PET-OMATPES (a learned potential that was trained on r²SCAN), at its own relaxed structure and not DFT's run on AuSe (gold monoselenide) (C2/m) finished: formation energy = -0.13 eV/atom [experiment: formation enthalpy = -7.9 kJ/mol (monoclinic, 298 K)]
vdW-DF-cx run on pyrite-type manganese ditelluride (remark: in its own antiferromagnetic order) finished: magnetic moment = 0.00 μB/atom
vdW-DF3-opt2 run on D022 Pd3Ta (I4/mmm) finished: magnetic moment = 0.00 μB/atom
r²SCAN+D4 run on CsCl-type IrY finished: spin moment of Ir = 0.21 μB